When a neutral Fe vacancy in FeRuAl4 (F222) is calculated with DFT (r2SCAN), the M_tot(with vacancy) − M_tot(pristine) is 1 μ_B. We ran DFT (r2SCAN) on Hf5Au4 (I4/mmm) (remark: the magnetic order is undecided) and found that its maximum local magnetic moment is 0.30 μ_B, its magnetization is 0.00 T, its Fermi-level spin polarization magnitude is 0.00 % and its FM stabilisation energy against the most favourable competing order is -2 meV per magnetic atom.